{"formula": "Ta2MnRu", "sg": "P4/mmm", "xc": "r2SCAN", "shear modulus [GPa]": 113, "Young's modulus [GPa]": 297, "Poisson ratio": 0.31, "density [g/cm³]": 14.4, "hydrostatic bulk modulus [GPa]": 265, "universal anisotropy index": 0.13}
{"formula": "MnPu2Si2", "sg": "C2/m, No. 12", "xc": "r2SCAN", "electrons per atom (filled shells, Si 3p)": 2.8, "band centre from the Fermi level (filled shells, Si 3p) [eV]": -2.62}
{"formula": "InScLi2O4", "sg": "P2/m, No. 10", "xc": "r2SCAN", "mean Bader charge (Li) [e]": 0.91, "mean Bader charge (Sc) [e]": 2.06, "mean Bader charge (In) [e]": 1.87, "mean Bader charge (O) [e]": -1.44}
{"formula": "WMo3", "sg": "R-3m", "xc": "r2SCAN", "bulk modulus [GPa]": 285}